DFT results

Q: What does r2SCAN give for Cu$_5$Si$_3$ in Pbam, no. 55?
A: The root-mean-square band velocity at E$_F$ is 8.57 10⁵ m/s, the a-axis plasma frequency is 7.24 eV, the ω$_p$ (E ∥ b) is 4.86 eV and the ω$_p$,c is 6.73 eV.

Q: What does HSE06+D3 give for W2MoSe4S2 in R3m?
A: The net magnetization is 0.00 Bohr magnetons per atom.

Q: What does r2SCAN+rVV10 with the gap of G₀W₀@r2SCAN, with independent particles give for AgLi$_2$Sb in F$\bar{4}$3m, no. 216 (gap: G0W0, wavelength: 365, period: 100, width: 30, height: 150)?
A: The real part of the film's complex refractive index at 365 nm is 4.18 and the film extinction coefficient at 365 nm is 2.40.

Q: What does r2SCAN give for PdNa$_2$H$_2$ in I4/mmm, no. 139?
A: The ΔE$_f$ is -0.32 eV/atom.

Q: What does r2SCAN give for AlReO4 in I-4m2?
A: The 633 nm reflectivity contrast between light polarizations is 50 points, the mean imaginary relative permittivity ε″ due to interband transitions in the 800–2500 nm range is 13.3, the spectrally averaged (700–1350 nm) volume-normalised absorption of a small nanosphere in water is 18.2 μm² per μm³ and the spectrally averaged (400–700 nm) volume-normalised absorption of a small nanosphere in water is 18.7 μm² per μm³.

Task: estimate the r2SCAN result for NbO in Pm-3m.
Answer: calculated energy band gap 0.00 eV
In the lab, it shows a band gap of 0 eV (NaCl type, a metal, no gap).

Task: estimate the revTPSS result for Cu$_7$Mn$_2$Ho$_3$ in R$\bar{3}$m, no. 166 (remark: 4f moments left out).
Answer: maximum local magnetic moment 3.17 μ_B, magnetization 0.39 T, absolute value of the spin polarization at E$_F$ 27 % and energy by which FM order is favored over the best competing order 13 meV per magnetic atom

Q: What does r2SCAN give for Ge9Si in Cmcm?
A: The B$_0$ is 70 GPa.

Task: estimate the r2SCANh result for Ga$_4$GeTe$_4$ in I$\bar{4}$, no. 82.
Answer: electronic part of the relative permittivity (ε$_{el}$) 9.85, frequency of the lowest Γ-point optical mode 69 cm-1 and max. Gamma-point phonon frequency (incl. LO/TO splitting) 276 cm-1

Task: estimate the Boltzmann equation in r2SCAN+rVV10 result for Be$_4$MgS$_5$ in I$\bar{4}$, no. 82 (temperature: 300).
Answer: average κ$_{lat}$ (r2SCAN+vdW, 300 K) 34.5 W m-1 K-1, minimum principal component of κ$_{ph}$(300 K) from the BTE at the r²SCAN level 33.89 W m-1 K-1, κ$_L$ anisotropy (max/min) at 300 K from the r²SCAN phonon BTE 1.03, mean relative spectral width of the phonon modes at 300 K from Boltzmann transport theory at the r²SCAN level 0.53 % and relative coherence contribution to the lattice thermal conductivity at 300 K (BTE, r2SCAN) 0.60 %

Q: What does r2SCANh give for monoclinic K2CdSnTeSeS2 in No. 8?
A: The calculated direct gap E$_g$^dir is 2.88 eV and the ρ is 4.12 g/cm^3.

Q: What does r2SCAN give for In$_2$TlS$_4$ in I$\bar{4}$, no. 82 (remark: the magnetic order is undecided)?
A: The net magnetization is 0.04 Bohr magnetons per atom.

Q: What does r2SCAN give for wurtzite-derived zinc silicon nitride?
A: The maximum directional lattice thermal conductivity at 300 K from the Boltzmann transport equation with r2SCAN is 60.24 W m-1 K-1.

Task: estimate the r2SCAN result for a (1 1 0) slab of BeCl$_2$ (beryllium chloride) in P2$_1$3, no. 198.
Answer: E$_{surf}$ 0.06 J/m^2

Q: What does HSE06 with spin-orbit coupling give for SnIn$_3$Pt$_4$Zr$_4$Li$_3$ in R3m, no. 160?
A: The ΔE$_g$ (smallest vertical gap minus band gap, HSE06 with SOC) is 0.00 eV and the E$_g$(HSE06) − E$_g$(HSE06+SOC) is 0.01 eV.

Q: What does r2SCAN+rVV10 give for HgSr$_2$SbO$_6$ in C2/m, no. 12?
A: The volume per atom is 14.2 Å3/atom.

Q: What does r2SCAN+U give for NiGeO3 in P21/c?
A: The net magnetization is 0.00 Bohr magnetons per atom.

Task: estimate the HSE06 result for VSnMgO$_3$F$_3$ in P2$_1$/c, no. 14.
Answer: calculated direct gap E$_g$^dir 2.88 eV

Task: estimate the r2SCAN+rVV10 result for (NO)2(B2F7)(BF4) in C2.
Answer: net magnetization 0.00 Bohr magnetons per atom

Task: estimate the r2SCAN result for Si$_{13}$C$_{12}$N in R3, no. 146.
Answer: volume per atom 10.2 Å3/atom

Task: estimate the HSE06+D3 result for MgGe$_4$S$_2$ in P$\bar{3}$m1, no. 164.
Answer: calculated direct gap E$_g$^dir 1.16 eV, ρ 4.26 g/cm^3 and formation energy ΔE$_{cp}$ relative to the most competing phases 25 meV atom⁻¹

Task: estimate the HSE06 result for Mg$_3$K$_6$As$_4$S$_{12}$ in P$\bar{4}$3m, no. 215.
Answer: ΔE$_f$ -0.84 eV/atom

Task: estimate the r2SCAN result for AlGaCa$_2$O$_5$ in Ima2, no. 46.
Answer: shear modulus of elasticity 77 GPa and Young's modulus (Y) 198 GPa

Task: estimate the G₀W₀@r2SCAN result for CdNa$_2$F$_4$ in Fd$\bar{3}$m, no. 227 (gap: G0W0).
Answer: calculated G0W0 direct quasiparticle gap 8.47 eV